a 5-layer stack of WS2 in AbA BcB CbC AcA CbC stacking, sites lettered from the bottom, anions in capitals by DFT (LDA) (remark: not checked against measurements) => separation of the closest atomic planes of layers 1 and 2 (numbered bottom to top) 2.938 Å, separation of the closest atomic planes of layers 2 and 3 (numbered bottom to top) 2.944 Å, separation of the closest atomic planes of layers 3 and 4 (numbered bottom to top) 2.945 Å, separation of the closest atomic planes of layers 4 and 5 (numbered bottom to top) 2.940 Å
a 5-layer stack of MoS2 in AbA CaC AbA CaC AbA stacking, sites lettered from the bottom, anions in capitals by DFT (LDA) (remark: not checked against measurements) => separation of the closest atomic planes of layers 1 and 2 (numbered bottom to top) 2.892 Å, separation of the closest atomic planes of layers 2 and 3 (numbered bottom to top) 2.900 Å, separation of the closest atomic planes of layers 3 and 4 (numbered bottom to top) 2.900 Å, separation of the closest atomic planes of layers 4 and 5 (numbered bottom to top) 2.892 Å
6-layer stack of BN in Ab Bc Ab Bc Ab Bc stacking, sites lettered from the bottom, anions in capitals by r2SCAN+rVV10 => separation of the closest atomic planes of layers 1 and 2 (numbered bottom to top) 3.276 Å, separation of the closest atomic planes of layers 2 and 3 (numbered bottom to top) 3.260 Å, separation of the closest atomic planes of layers 3 and 4 (numbered bottom to top) 3.258 Å, separation of the closest atomic planes of layers 4 and 5 (numbered bottom to top) 3.260 Å, separation of the closest atomic planes of layers 5 and 6 (numbered bottom to top) 3.274 Å
AbA BaB AbA BaB polytype of 4-layer MoSe₂, sites lettered from the bottom, anions in capitals by r2SCAN+rVV10 => separation of the closest atomic planes of layers 1 and 2 (numbered bottom to top) 3.255 Å, separation of the closest atomic planes of layers 2 and 3 (numbered bottom to top) 3.249 Å, separation of the closest atomic planes of layers 3 and 4 (numbered bottom to top) 3.255 Å